Q: What does SCAN give for Ag₃NbSe₃Te (R3m)?
A: The effective mass of electrons is 1.15 m₀.

Task: estimate the r2SCAN meta-GGA result for the barium tin telluride Ba₂SnTe₃ (C2/c) (+1.5% biaxial strain parallel to (001)) (remark: doubtful).
Answer: effective mass of electrons 0.34 m₀

Task: estimate the DFT (PBEsol) result for Ag₂Mo₂O₇ (disilver dimolybdate) (P-1) (-1% biaxial strain parallel to (100)) (remark: doubtful).
Answer: effective mass of electrons 2.21 m₀

Task: estimate the DFT (PBEsol) result for the lanthanum aluminum lutetium oxide La₂AlLuO₆ (Pm) (-1% uniaxial deformation along [001]) (remark: doubtful: the result may have an error that comes from the set-up or the analysis).
Answer: effective mass of electrons 0.53 m₀

Task: estimate the HSE06 hybrid DFT result for tetragonal tungsten bronze K₀.₆Li₀.₄NbO₃ (P4/mbm) (+3% biaxial strain parallel to (110), zero out-of-plane strain).
Answer: effective mass of electrons 0.53 m₀

Q: What does r2SCAN meta-GGA give for Sn₃Ge₃Se₅Te (P3m1)?
A: The effective mass of electrons is 0.34 m₀.

Task: estimate the LAK result for Na2CdGeS4 (Pmn21).
Answer: effective mass of electrons 0.29 m₀

Q: What does DFT (PBEsol) give for Mg4HgO5 (I4/m)?
A: The effective mass of electrons is 0.28 m₀.

Q: What does r²SCAN+rVV10 give for α-tin(II) selenide (Pnma)?
A: The effective mass of electrons is 0.22 m₀.

Task: estimate the r²SCAN+rVV10 result for C₅H₄N₂O₃S₂ (P-1) (at a pressure of 1 GPa).
Answer: effective mass of electrons 2.06 m₀

Task: estimate the DFT (PBEsol) result for Li3VO4 (I-42m) (remark: doubtful).
Answer: effective mass of electrons 4.41 m₀

Task: estimate the PBEsol+D3(BJ) result for S (sulphur) (P3₂21).
Answer: effective mass of electrons 0.83 m₀